Calculations on Mo5Ta3 (space group No. 229) with DFT (r2SCAN) yield a ΔHf of -0.17 eV per atom.
Calculations on the Ti_Ga defect in VGa3O7 (space group No. 160) (1 in 9) with DFT (PBEsol) yield a substitution energy of -2.57 eV.
With mBEEF, we obtain for the Y_Sc^× defect in Sc3Y5As8 (space group No. 166) (32-atom cell, from the pure elements) a ΔEf of -0.48 eV.
Calculations on a Cu5Ni2Pt(100) slab (space group No. 139) (5.4 Å film) with hybrid DFT (HSE06) (remark: doubtful) yield a work function φ of 4.47 eV.
With r2SCANh, we obtain for NbSeO5 (space group P1) a computed largest spacing between adjacent energy levels near the Fermi level of 4.130 eV and a computed HOMO-LUMO energy gap ΔEHL of 4.130 eV.
Calculations on the P_Sb defect (site 1 of 2) in Ni4TiZr2Sb4 (space group No. 121) (1 in 12) with DFT (r2SCAN) yield an a-axis lattice constant of 5.988 Å, a unit-cell parameter c of 11.78 Å, a mean distance between the dopant and its 4 nearest neighbours of 2.452 Å and a change in cell volume per atom of -1.697 %.
With hybrid DFT (HSE06), we obtain for the O_i^× defect in AlLiRb2H6 (space group No. 164) (60-atom cell) a max. displacement of host atoms of 1.041 Å.
Calculations on the (001) surface of Ta2Mn (space group I4/mmm) (4.8 Å film) with HSE03 yield an electronic density of states near the Fermi level (within about 0.2 eV) of 0.857 states/eV per atom, a degree of spin polarisation around EF of 13.76 % and a highest spin magnetic moment among all atomic sites of 1.154 μ_B.
With HISS, we obtain for S substituting for O (site 2 of 3) in Sr2Cu3O5 (space group Cmmm) (1 in 20) an electronic density of states near the Fermi level (within about 0.4 eV) of 0.110 states/eV per atom.
Calculations on PtTl2Br4 (space group No. 123) with DFT (r2SCAN) yield a volume of 34.7 Å³/atom.
Calculations on Zn5MgGe3O12 (space group No. 1) with hybrid DFT (HSE06) (remark: doubtful: it includes the strain energy of another functional's geometry) yield an energy relative to the composition-weighted average of Zn2GeO4 and Mg2GeO4 in their R-3 forms of -1.131 meV atom⁻¹.
Calculations on CrHfP (space group No. 189) with HSE03 yield an electronic density of states near the Fermi level (within about 0.4 eV) of 0.503 states/eV per atom.
Calculations on a (110) surface slab of ZnEr (about 7 Å thick, with La for the outermost Er) with DFT (PBEsol) yield an electronic density of states near the Fermi level (within about 0.2 eV) of 1.598 states/eV per atom, a degree of spin polarisation around EF of -52.79 % and a highest spin magnetic moment among all atomic sites of 2.492 μ_B.
Calculations on the (110) surface of LaAuSn (space group F-43m) (7.3 Å film) with DFT (PBEsol) yield a surface energy σ of 1.18 J m-2.
Calculations on a (001) film of GeO2 (about 10 Å thick, with Te for the outermost O) with DFT (PBEsol) yield an electronic density of states near the Fermi level (within about 0.2 eV) of 0.118 states/eV per atom.
Calculations on the V_Ni^× defect (site 1 of 3) in Ni3PdN (space group No. 12) (30-atom cell, from the pure elements) with hybrid DFT (HSE06) (remark: doubtful: it includes the strain energy of another functional's geometry) yield a ΔEf of 0.86 eV.